[r2SCAN] chalcocyanite (CuSO4): mean phonon frequency (Cu) = 188 cm-1, mean phonon frequency (S) = 678 cm-1, mean phonon frequency (O) = 518 cm-1
[r2SCAN] orthorhombic Mg2ZnSb2 (Ibam, orthorhombic): mean phonon frequency (Mg) = 168 cm-1, mean phonon frequency (Zn) = 120 cm-1, mean phonon frequency (Sb) = 98 cm-1
[r2SCAN] orthorhombic ordered Mg0.5Hg0.5S (Pna21, orthorhombic): mean phonon frequency (Mg) = 256 cm-1, mean phonon frequency (Hg) = 56 cm-1, mean phonon frequency (S) = 237 cm-1
[r2SCAN] BaRh2 (Fd-3m): mean phonon frequency (Ba) = 98 cm-1, mean phonon frequency (Rh) = 99 cm-1
[r2SCAN] tetragonal CaMgSn (P4/nmm, tetragonal): mean phonon frequency = 151 cm-1, Debye temperature of the mean phonon frequency = 289 K, widest phonon gap = 0 cm-1, zero point energy = 28.0 meV/atom, isochoric specific heat at 298 K = 0.389 J/(g K)
[r2SCAN] rhombohedral CdO (R3m, rhombohedral): mean phonon frequency (Cd) = 119 cm-1, mean phonon frequency (O) = 389 cm-1
[r2SCAN+rVV10] orthorhombic MnOSe (Pnma, orthorhombic): mean phonon frequency = 280 cm-1, Debye temperature of the mean phonon frequency = 537 K, widest phonon gap = 55 cm-1, zero point energy = 52.1 meV/atom, isochoric specific heat at 298 K = 0.420 J/(g K)
[r2SCAN+rVV10] monoclinic BaP3 (P21/c, monoclinic): mean phonon frequency (Ba) = 79 cm-1, mean phonon frequency (P) = 267 cm-1